Q: What does r²SCAN ΔSCF on r²SCAN+rVV10 geometries give for a C atom (in a molecule with no bond to the surface; bonded to 3 H and N; one of 6 alike) of intact adsorbed HfCp(NMe2)3 on amorphous SiO<sub>2</sub> surface with Si-CH<sub>3</sub> species at an areal density of 4.1 nm⁻² (coverage 0.69 × 10¹⁴ cm⁻²) (remark: not checked against measurements; one small patch, and a learned potential made the glass)?
A: The core-level C 1s binding-energy shift (relative to C bonded to 3 H and N in gaseous HfCp(NMe2)3) is -0.86 eV and the initial-state part of the C 1s shift (relative to C bonded to 3 H and N in gaseous HfCp(NMe2)3) is -0.12 eV.

Q: What does RPBE give for diffusion of the pair of substitutional Si and a vacancy on Ti sites along the Σ5 (310)[001] symmetric tilt grain boundary in rock-salt TiN (remark: not checked against measurements)?
A: The segregation energy from the same defect in bulk TiN (negative if bound) is -1.15 eV.